- Cu1 Ga1 S1 Te1 [R3m], +2% uniaxial strain along [0001]: DFT (PBEsol) atomic volume 22.5 Å³ per atom
- CuAu-ordered Ga0.5Al0.5As [P-4m2], -1% biaxial strain in the (001) plane: DFT (PBE) atomic volume 23.4 Å³ per atom